DFT results

At the DFT-PBEsol level, a neutral Se-site vacancy (site 1 of 3) in rhombohedral ZnCd$_5$S$_3$Se$_3$ (R3, rhombohedral) (24 atoms per supercell, pure elements as reference) shows a formation energy of 2.54 eV.

At the DFT-r2SCAN level, a neutral Li-site vacancy (next to 4 Li and 4 Pd) in cubic PdLi$_2$Sb (F-43m, cubic) (32 atoms per supercell, pure elements as reference) shows a formation energy of 1.44 eV.